Simulation summary

formula & symmetry & system & functional & result \\
\hline
monoclinic SO$_{3}$ & P2$_{1}$/c & biaxially strained by +1% in the (001) plane & r2SCAN+D3(BJ) & maximum first-shell bond length around oxygen 1.631 Å; out-of-plane strain normal to (001) -0.539 % \\
monoclinic S$_{2}$As$_{2}$O$_{9}$ & P2$_{1}$/c & at a pressure of 1 GPa & r2SCAN+D3(BJ) & maximum first-shell bond length around oxygen 1.759 Å; volumetric change -4.585 % \\
orthorhombic Ta$_{2}$MoO$_{8}$ & Cmm2 & biaxially strained by +0.8% in the (100) plane & r²SCAN & maximum first-shell bond length around oxygen 2.234 Å; out-of-plane strain normal to (100) -0.471 % \\
orthorhombic Ge$_{2}$N$_{2}$O & Imm2 & biaxially strained by +1% in the (100) plane & GGA-PBEsol & maximum first-shell bond length around oxygen 1.770 Å; out-of-plane strain normal to (100) -0.138 % \\
Bi2WO6 & Aea2 & +2% biaxial strain in the (100) plane & HSE & maximum first-shell bond length around oxygen 2.846 Å; out-of-plane strain normal to (100) -0.791 % \\
monoclinic C$_{12}$H$_{8}$O$_{2}$S & C2/c & at a pressure of 0.5 GPa & HSE06+D3 & maximum first-shell bond length around oxygen 1.434 Å; volumetric change -3.945 % \\
monoclinic Ga$_{4}$TiO$_{8}$ & C2/m & at a pressure of 2 GPa & r²SCAN & maximum first-shell bond length around oxygen 2.058 Å; volumetric change -1.207 % \\
orthorhombic Ba$_{4}$Mg$_{4}$AsP$_{3}$O$_{2}$ & Amm2 & biaxially strained by -4.5% in the (010) plane & HSE & maximum first-shell bond length around oxygen 2.133 Å; out-of-plane strain normal to (010) 0.548 % \\